DFT results

Q: What does vdW-DF-cx give for NaCl-type cadmium selenide?
A: The computed band gap is 0.0 eV.
As measured, CdSe (P63mc) has a band gap of 1.7 eV (bulk).

Task: estimate the MACE-MPA-0 (machine-learned potential) result for MnPt8 (I4/mmm) (+2.25% shear strain between [100] and [001]).
Answer: lowest optical phonon at the zone centre (negative if imaginary) 79.54 cm⁻¹

Q: What does PBEsol give for Na$_2$PbSnCl$_6$ (R3, rhombohedral) (uniaxial strain ∥ [0001]: -3%, transverse dimensions constant)?
A: The static dielectric constant is 18.

Task: estimate the r²SCAN result for SrBrCl (P4/nmm) (1 + 1 superlattice).
Answer: volume 31 Å³/atom

Task: estimate the PBEsol result for Hf$_3$CN$_2$ (P$\bar{6}$2m, hexagonal) (remark: doubtful).
Answer: resistivity from phonons at 300 K (in the basal plane) 85.90 μΩ cm, resistivity from phonons at 300 K (along c) 53.08 μΩ cm, electron-phonon coupling constant λ 1.348 and electrons' mean free path at 300 K 1.421 nm

Task: estimate the r²SCAN+SOC result for Cs$_2$RbMg$_3$H$_9$ (R$\bar{3}$m, rhombohedral).
Answer: computed smallest direct gap 4.031 eV

Task: estimate the PBEsol result for Cs$_2$MgC$_2$O$_6$ (R$\bar{3}$m, rhombohedral) (remark: doubtful: it relaxed to a cell whose proportions differ from the given one's by over 8%).
Answer: lowest optical phonon at the zone centre (negative if imaginary) 52.08 cm⁻¹

Task: estimate the LDA result for CdCuZn$_2$ (P4/mmm, tetragonal) (with the lattice vectors of AgCuZn$_2$) (remark: doubtful).
Answer: mean Fermi velocity 14.11 10⁵ m/s

Task: estimate the PET-MAD-S 1.6 (machine-learned potential) result for K2LiIrCl6 (I4/m).
Answer: shear modulus (Hill average) 10.33 GPa, Young's modulus (Hill average) 27.67 GPa, elastic constant C11 49.88 GPa, elastic constant C12 12.59 GPa, elastic constant C13 23.67 GPa and elastic constant C33 39.31 GPa

Task: estimate the r²SCAN result for MgCd2S3 (Cmc21).
Answer: computed band gap 2.4 eV

Task: estimate the PBEsol+DMFT result for B19 MoIr (Pmma).
Answer: largest lasting moment of a d shell in the paramagnet 0.056 μB, largest instantaneous moment of a d shell 1.763 μB and mass enhancement of the quasiparticles 1.075

Q: What does PBEsol give for Co$_4$HfTaSi$_4$ (Cmmm, orthorhombic)?
A: The lowest optical phonon at the zone centre (negative if imaginary) is 96.79 cm⁻¹, the electron-phonon coupling constant λ is 0.216 and the electrons' mean free path at 300 K is 9.843 nm.